At the DFT-LDA level, Na₂AlScSe₄ in P2/m shows a directionally averaged hole effective mass (harmonic mean) of 0.353 m₀.